Task: estimate the RPBE//rev-vdW-DF2 result for the reaction Mo(PhEt)* + O* → Mo(cyclo[C(CHCH3)CHCHCHCHCH])* + OH* on Mo(321) (PhEt: ethylbenzene) (remark: this method puts whole depositions too far uphill).
Answer: reaction energy with each species adsorbed separately -0.22 eV

Task: estimate the ωB97M-V//r²SCAN+rVV10 result for the reaction O-H* + Hf(NMe2)4 → O-Hf(NMe2)3* + HNMe2 (Hf(NMe2)4 = tetrakis(dimethylamido)hafnium) at a full inhibitor layer of butyl(dimethylamino)dimethylsilane (bound by SiMe2(nBu)(NMe2) + H* → SiC6H15* + C2H7N; 2.1 per nm²) on amorphous SiO2 with 4.1 OH/nm² (in-plane cell area 1.45 nm²) (remark: not checked against measurements; one patch of a glass that a learned potential made; the slab has a lower form).
Answer: adsorbed-product state energy with respect to the isolated reactants -1.45 eV and ΔEr for non-interacting reactants going to non-interacting products -0.77 eV